Relaxed structures from a DFT study of the aqueous cleavage of the Si-Si bond of SiF3-SiH2CH3 (a cluster model of carbon-doped silicon) by F⁻; 3 further explicit waters

They can include metastable forms and fragments. Learned potentials proposed many of the starting structures.

The reactants' complex (1 C, 4 F, 11 H, 3 O and 2 Si atoms, charge -1, singlet), relaxed in B3LYP-D4 in a continuum of water:
21
pbc="F F F"
C 2.335 1.043 1.297
Si 0.485 0.804 1.144
Si -0.276 1.465 -0.949
F -1.12 2.848 -0.963
F -0.997 0.5 -2.018
F 1.017 1.953 -1.818
F -2.688 -1.762 0.238
O -0.688 -2.867 -0.844
O -2.439 0.743 0.227
O 1.345 -1.095 -1.291
H 2.669 0.771 2.311
H 2.602 2.097 1.119
H 2.88 0.42 0.571
H 0.072 -0.592 1.41
H -0.214 1.686 2.118
H -1.003 -3.249 -1.677
H -1.5 -2.43 -0.424
H -2.55 -0.266 0.265
H -2.617 1.062 1.123
H 2.068 -1.38 -0.713
H 0.62 -1.75 -1.126

The products' complex (1 C, 4 F, 11 H, 3 O and 2 Si atoms, charge -1, singlet), relaxed in B3LYP-D4 in a continuum of water:
21
pbc="F F F"
C 1.469 -1.141 0.842
Si 0.486 -0.924 2.417
Si -2.187 -0.375 -0.937
F -3.263 -0.049 -2.132
F -1.584 -1.9 -0.888
F -3.462 -0.859 0.06
F -0.927 0.028 -2.045
O 1.635 0.93 -2.183
O -1.734 0.778 0.143
O 0.498 2.375 -0.115
H 0.952 -0.676 -0.009
H 1.61 -2.211 0.62
H 2.463 -0.674 0.941
H 0.291 0.512 2.747
H 1.2 -1.552 3.564
H 0.773 0.464 -2.194
H 2.262 0.282 -1.827
H -0.851 -1.565 2.319
H -0.938 1.327 -0.049
H 0.289 3.267 -0.428
H 1.019 1.963 -0.845

An intermediate (1 C, 4 F, 11 H, 3 O and 2 Si atoms, charge -1, singlet), relaxed in B3LYP-D4 in a continuum of water:
21
pbc="F F F"
C 0.636 0.44 -2.159
Si 0.57 1.632 -0.713
Si 1.415 0.813 1.316
F 0.503 0.019 2.448
F 1.813 -0.737 0.624
F 1.038 2.301 2.077
F 2.983 0.962 1.791
O -0.043 -2.625 -0.009
O -2.373 0.194 2.128
O -2.346 -1.159 -0.301
H 1.672 0.116 -2.346
H 0.031 -0.456 -1.948
H 0.249 0.912 -3.076
H -0.837 2.07 -0.48
H 1.334 2.871 -1.046
H 0.241 -3.045 -0.835
H -1.513 -1.692 -0.252
H -1.436 0.181 2.384
H -2.383 -0.259 1.253
H 0.661 -1.974 0.198
H -2.215 -0.563 -1.054

An intermediate (1 C, 4 F, 11 H, 3 O and 2 Si atoms, charge -1, singlet), relaxed in B3LYP-D4 in a continuum of water:
21
pbc="F F F"
C 1.498 -1.66 0.531
Si 1.028 -0.863 -1.115
Si -1.27 -0.342 -1.398
F -1.011 -0.02 -3.065
F -1.761 -1.942 -1.674
F -1.596 -0.479 0.315
F -2.851 0.252 -1.574
O -0.686 0.515 2.637
O -0.861 1.639 -1.073
O 0.638 2.263 1.019
H 1.337 -0.954 1.36
H 0.873 -2.548 0.721
H 2.555 -1.974 0.548
H 1.926 0.325 -1.303
H 1.455 -1.808 -2.2
H -1.036 0.071 1.833
H -0.126 -0.15 3.066
H -0.271 1.87 -0.292
H -1.679 2.15 -0.956
H 1.565 2.001 0.908
H 0.273 1.653 1.71

An intermediate (1 C, 4 F, 11 H, 3 O and 2 Si atoms, charge -1, singlet), relaxed in B3LYP-D4 in a continuum of water:
21
pbc="F F F"
C 1.584 -1.611 -1.389
Si 0.036 -0.89 -2.171
Si -1.698 -0.339 -0.691
F -2.549 0.438 -1.991
F -0.914 -1.133 0.654
F -2.986 -1.352 -0.478
F -0.113 3.35 3.482
O 1.297 -0.531 2.105
O -1.756 1.074 0.231
O 0.44 2.004 1.544
H 2.332 -1.871 -2.156
H 1.345 -2.521 -0.817
H 2.039 -0.884 -0.698
H -0.505 -1.855 -3.177
H 0.404 0.331 -2.948
H 0.546 -0.858 1.563
H 2.09 -0.795 1.615
H 0.111 2.774 2.677
H -2.2 1.805 -0.226
H -0.377 1.711 1.066
H 0.874 1.153 1.806

A reactant or product on its own (1 C, 3 F, 5 H and 2 Si atoms, singlet), relaxed in B3LYP-D4 in a continuum of water:
11
pbc="F F F"
C 1.265 -0.361 1.162
Si 0.068 0.834 0.375
Si -1.161 -0.265 -1.282
F -2.265 0.652 -2.006
F -0.26 -0.838 -2.483
F -1.983 -1.541 -0.752
H 1.856 0.158 1.933
H 0.724 -1.195 1.637
H 1.955 -0.772 0.408
H -0.937 1.368 1.327
H 0.738 1.961 -0.32
